First-principles data

HSE run on regular near-interface C-C bond in SiO₂/polar-face 4H-SiC (model 4), 1.1 Å into the 4H-SiC from interface 1, the Si face, (0001), of 4H-SiC against SiO2, at a site bonded to 1 C + 3 Si (remark: one site in one model; one charge is only metastable; this method missed its lab check; includes rebonding) finished: vertical -2-to--1 level measured from the valence band maximum of 4H-SiC = 2.25 eV, E_rel (q: -2 → -1, after the vertical transition) = 1.46 eV, ΔQ = (Σ mi ΔR_i²)^½ between charge states -1 and -2 = 2.1 amu^½ Å